Compound; Space group; Case; Functional; Remark; Work function φ [eV]; measured
AlInSc4; -; thin (11-20)-oriented layer, about 7 Å thick, with Ga for the outermost Al; vdW-DF3-opt2; -; 3.99; -
monoclinic NbZr5C6(010) slab; C2/m, No. 12; 4.9 Å film; optPBE-vdW; -; 3.58; -
Pt3Co; -; thin (111)-oriented layer, about 11 Å thick, with Ti for the outermost Co; LDA; -; 5.42; -
monoclinic Cr2Y2C3(010) slab; C2/m, No. 12; 6.7 Å film; rMS-RPBEl; -; 3.26; -
Ga5Au2; -; thin (001)-oriented layer, about 10 Å thick (on the ordered crystal's own axes), with Cu for the outermost Au; GGA-PBEsol; -; 4.25; -
monoclinic Ga2AgPd8(110) slab; C2/m, No. 12; 11.4 Å film; r²SCAN-L; -; 4.52; -
tetragonal NiCo3(100) slab; I4/mmm, No. 139; 7.0 Å film; BLYP; -; 4.12; -
Co9WTa2; -; thin (0001)-oriented layer, about 12 Å thick ({111} on the underlying cubic axes); LDA; -; 4.91; -
monoclinic AuAsTe(001) slab; C2/m, No. 12; 11.8 Å film; v2-sregTM; -; 4.75; -
rhombohedral HfYP2(11-20) slab; R-3m, No. 166; 3.8 Å film; mBEEF; -; 3.40; -
Mo2Rh2Pt5; C2/m; (100) surface, 8.2 Å film; r²SCAN; -; 4.98; -
monoclinic MoZrS2Te2; Cm, No. 8; nanosheet, 1 layer; MGGAC; doubtful; 6.09; -
PdYBC; -; thin (100)-oriented layer, about 9 Å thick (on the ordered crystal's own axes), with Pt for the outermost Pd; GGA-PBEsol; -; 3.97; -
CuZrHfSi4; -; thin (001)-oriented layer, about 7 Å thick (on the ordered crystal's own axes); GGA-PBEsol; -; 4.37; -
Nb2SC MAX phase(11-20) slab; -; 4.9 Å film; GGA-PBEsol; -; 3.94; -
rhombohedral AlZr2C(11-20) slab; R-3m, No. 166; 6.6 Å film; GGA-PBEsol; -; 3.14; -
tetragonal AlCr5(110) slab; P4/mmm, No. 123; 8.1 Å film; r²SCAN+rVV10; doubtful; 4.31; -
Nb2W5; R-3m; (10-11) surface, 7.6 Å film; r²SCAN; -; 3.95; -
cubic Sc6Mg2N(111) slab; Fm-3m, No. 225; 15.7 Å film; HSE06; -; 4.04; -
trigonal Sn2NiPd(10-10) slab; P-3m1, No. 164; 3.5 Å film; GGA-PBEsol; doubtful; 4.44; -
La3Al3Si; Imm2; (010) surface, 6.6 Å film; r²SCAN+SOC; -; 3.34; -
Zr3ZnO; Cmcm; (110) surface, 12.9 Å film; GGA-PBEsol; -; 3.53; -
tetragonal Sn5Mo(100) slab; I4/mcm, No. 140; 3.6 Å film; HSEsol; -; 4.52; -
tetragonal Sn4AuIr(101) slab; P4/mmm, No. 123; 15.0 Å film; HISS; -; 4.34; -
cubic AgS2(001) slab; Pa-3, No. 205; 9.2 Å film; GGA-PBEsol; -; 5.11; -
tetragonal IrYSi3(100) slab; I4mm, No. 107; 8.3 Å film; HSE12s; -; 4.31; -
hexagonal SnTe(10-10) slab; P6_3/mmc, No. 194; 11.2 Å film; r²SCAN; doubtful: this method may have relaxed the cell to another structure than the given one; 4.39; SnTe (Fm-3m): work function = 5.1 eV (8e+20 carriers per cm³, p-type, from Al-Al2O3-SnTe junction, tunnelling)
hexagonal Al3AuY3Ge2(10-10) slab; P-62m, No. 189; 18.1 Å film; HSE06; -; 2.85; -
Nb2Se3; -; tantalum substitutional on niobium (site 1 of 2) in a sheet, 1 in 14; HISS; doubtful: the cells may differ in a second way, such as a distortion that only some of them made, so their differences needn't come from the stated change; 5.36; -
monoclinic Hf2Sc3N4(001) slab; C2/m, No. 12; 13.4 Å film; HISS; -; 3.76; -
Cr3Co; -; (001) film, about 8 Å thick ({110} on the underlying cubic axes), with Cu for the outermost Co; vdW-DF2; doubtful; 5.08; -
tetragonal Ru3MnV2(101) slab; P4/mmm, No. 123; 8.5 Å film; GGA-PBEsol; not the ground state; 4.09; -